Simulation summary

compound & symmetry & system & functional & remark & result \\
\hline
CaPd5Si2Y & P4/mmm & La_Y, 1-in-4 replacement & r2SCAN+SOC & - & DOS within ~0.4 eV of E_F 0.461 states/eV per atom \\
BaRu2BP & I4mm & (100) surface, 4.0 Å film & DFT-r2SCAN & - & work function φ 4.3 eV \\
Pd2Si & Fm-3m & Ga_Si, 1-in-8 replacement & PET-OMat-S (machine-learned potential) & - & substitutional energy 0.1 eV \\
Ga3NiSr & I4mm & (100) surface plane, 4.3-Å-thick slab & DFT-PBEsol & - & DOS within ~0.2 eV of E_F 0.714 states/eV per atom \\
BiS5Sc3Se & P21/m & - & DFT-r2SCAN & - & energy relative to the composition-weighted average of Sc3BiS6 and Sc3BiSe6 in their P21/m forms -0.364 meV atom⁻¹ \\
Al2CuPt & Fm-3m & neutral Pt_Al, 32-atom cell, chemical potentials of the pure elements & DFT-PBEsol & - & energy of formation 0.1 eV \\
N5Ta3V2 & P-6m2 & C_N (site 1 of 3), 1-in-20 replacement & DFT-HSE06 & - & substitutional energy 1.8 eV \\
Bi2InTi5 & I4/mcm & - & r2SCAN+SOC & - & DOS within ~0.4 eV of E_F 0.918 states/eV per atom \\
Chevrel-phase Mo6S8Sr & - & - & HISS & - & DOS within ~0.4 eV of E_F 0.345 states/eV per atom \\
AsRuSe & P21/c & (110) surface plane, 8.2-Å-thick slab & HISS & - & theoretical minimum direct band gap 1.054 eV \\
Co5CuGa4 & P4/mmm & - & DFT-PBEsol & - & transverse wave speed c_T in a polycrystalline solid 3.076 km/s; Debye temperature from elastic constants 456.2 K \\
LaVO3 & R-3c & Zr substituting for La, 1 in 6 & WC & not the ground state & DOS within ~0.4 eV of E_F 0.428 states/eV per atom; degree of spin polarisation around E_F 91.99 %; total spin magnetic moment of the cell 13 μB; highest spin magnetic moment among all atomic sites 2.032 μB \\
MgSiO3 post-perovskite & Cmcm & (110) surface, 10.3 Å film & DFT-PBEsol & - & ionization potential 6.1 eV \\
Ga3PAs2 & C222 & neutral P vacancy, 24-atom cell & DFT-r2SCAN & - & average outward movement of the atoms coordinating the defect site -0.099 Å; maximum atomic displacement in the host lattice 0.436 Å \\
Ba2Sr2Pd2Au & R3m & - & DFT-PBEsol & - & average volume per atom 31 Å3/atom \\
As2In2ORb2 & C2/m & - & DFT-r2SCAN & - & average volume per atom 28 Å3/atom \\